We ran r2SCAN+rVV10 on Ru in an interstitial position in α-GeTe (R3m) (remark: this charge state isn't settled) and found that its closest ruthenium–germanium distance, charge state +2 is 2.53 angstrom and its closest ruthenium–germanium distance, charge state 0 is 2.44 angstrom.